Computed values

GW (G0W0 from PBEsol) run on PtRb₂C₂ [P3̄m1] finished: calculated bandgap energy = 1.57 eV
r2SCAN+D3(BJ)-ATM run on CTi₃O₈ [R3m] finished: calculated bandgap energy = 3.21 eV
GLLB-SC run on AlBN₂ [Amm2], pressure: 3 GPa finished: calculated bandgap energy = 5.37 eV
optB88-vdW run on α-GeTe [R3m] finished: calculated bandgap energy = 0.62 eV; vs experiment: optical gap 0.8 eV (crystalline, approximate absorption edge, probably Burstein-shifted above the true gap)